First-principles data

* ZnMg3Se4 (#221): optB88-vdW (remark: doubtful: the cell and its end members may not have kept one structure) ΔH_mix relative to MgSe (Fm-3m) and ZnSe (Fm-3m) 9.813 meV/atom